Computed values

1. zinc blende gallium(III) arsenide, arsenic vacancy, charge -1, atom: As with 4 Ga at 2.44 to 2.49 Å, 4.0 Å from the defect: r2SCAN ΔSCF (remark: such values missed their lab check; one k-point can split like atoms by about 0.3 eV) As 3d core-electron binding energy shift (ΔCEBE) relative to the pristine lattice -0.39 eV, initial-state As 3d binding-energy shift with respect to the pristine crystal -0.33 eV, core-hole screening component of the arsenic 3d XPS chemical shift vs. the defect-free crystal -0.06 eV